Cs4OBrI (space group I4mm) by DFT-PBEsol (remark: without LO-TO splitting) → top optical phonon 206 cm-1
TaNbN (space group P4/nmm) by DFT-PBEsol (remark: without LO-TO splitting) → top optical phonon 590 cm-1